Calculated properties

compound; system; method; remark; result
V_O + S near the interface of a-Al₂O₃ on a-InGaZn₄O₇; a-Al₂O₃ side of interface 1, d = 0.2 Å; TASK; "one site in one model; a metastable level in HSE06; the passivant doesn't stay bonded at the defect; includes a wider rearrangement of the stack; the same calculation in HSE06 missed its lab check"; (+6/+4) charge transition level above the VBM of amorphous InGaZn₄O₇ 0.91 eV
scandium on the hafnium site near the interface of a-HfO₂ on a-InGaZn₄O₇; at a depth of 0.7 Å in amorphous HfO₂ from interface 1, 5-fold coordinated by O; HISS; "one site in one model; a metastable level in HSE06; the same calculation in HSE06 missed its lab check"; (0/-1) charge transition level above the VBM of amorphous InGaZn₄O₇ 1.96 eV